First-principles data

At the r²SCAN level, RbAcMo2O8 in I-4 shows a volume of 16.1 Å³/atom.

At the r2SCAN+rVV10 level, CsTlTe₃ in Imm2, No. 44 shows a volume of 38.5 Å³/atom.

According to r2SCAN+rVV10, TlBaBr3 in R-3 has a volume of 40.4 Å³/atom.

According to r²SCAN, CeCoIrSi2 in I-4m2 has a volume of 16.3 Å³/atom.